Calculated properties

- Cl substituting for Sc at the Σ3 (112)[1-10] symmetric tilt grain boundary in L1_2 Al3Sc, solute replacing Sc at 1.8 Å from the GB plane, coverage of 1 atom per 1.64 nm²: r2SCAN (remark: not checked against measurements; the solute relaxes over 1 Å off that site) E_seg vs. substitutional solute in bulk Al3Sc (E_seg < 0: segregation favored) -0.54 eV
- copper substituted for scandium at the coincidence interface of Al3Sc(111) and oxygen-terminated alpha-quartz SiO2(0001), most compressed Sc site, solute density 1/0.87 nm⁻², coincidence cell 3:4, twist 30°, ε(SiO2) = 1.7%, 1.7%: r2SCAN (remark: not checked against measurements; an idealized interface, with no sites tried inside the SiO2; the partner has distorted; a lower structure may exist; the solute relaxes over 1 Å off that site) E_seg vs. substitutional solute in bulk Al3Sc (E_seg < 0: segregation favored) -0.93 eV
- Sc-site S at the commensurate Al3Sc(111)/TaN(0001) heterointerface, with TaN in the WC structure type and N-terminated, one solute atom per 0.87 nm², with TaN strained -1.6% and -1.6% to fit a 1:4 surface-cell match at 0° rotation: PBEsol (remark: not checked against measurements; an idealized interface, with no sites tried inside the TaN) segregation energy at the most stable site, relative to a substitutional site in bulk Al3Sc (negative = favorable segregation) -0.91 eV
- S at the Sc site in the (111)-oriented Al3Sc/TiN coincidence-lattice interface with N-terminated TiN, substituting at the most open Sc lattice site, areal density one solute per 0.87 nm², 1:4 cell matching, rotation angle 0°, TiN in-plane strains of -3.4% and -3.4%: r2SCAN (remark: not checked against measurements; an idealized interface, with no sites tried inside the TiN) E_seg vs. substitutional solute in bulk Al3Sc (E_seg < 0: segregation favored) -0.94 eV